Simulation summary

spinel nickel orthogermanate (P = 4 GPa) was studied in HSE12s, where its calculated bandgap energy equals 4.6 eV.
tetragonal ScPSe (I4/mmm, no. 139) was studied in HSE06 hybrid DFT, where its calculated bandgap energy equals 0.0 eV.